Simulation summary

amorphous Ga-Zn mixed oxide with a molar Ga-to-Zn ratio of 1:2, Zn atom (bonded to 3 O and 1 H; to 4 O without the defect; 1.75 Å from the defect) at interstitial H (charge -1; as H on metal; nearest metals Zn at 1.6 Å, Zn at 1.8 Å, Ga at 3.2 Å, Ga at 3.4 Å and Zn at 3.5 Å) by DFT-r2SCAN (remark: not checked against measurements; a learned potential made the glass; usually not the lowest form at this charge; includes a lasting rearrangement of the glass; without the cell's charged background, about 0.2 eV higher per unit of positive charge; with the core hole its sign may differ) → ΔEB(Zn 1s, initial state) with respect to the pristine-film Zn average 0.38 eV, Zn 1s binding energy shift in the initial-state approximation, relative to the same atom without the defect 0.13 eV